Computed values

Hg3Zn2S5 (space group Cm) was studied in DFT-r2SCAN, where its hole effective mass m_h* harmonically averaged over directions equals 0.226 m0.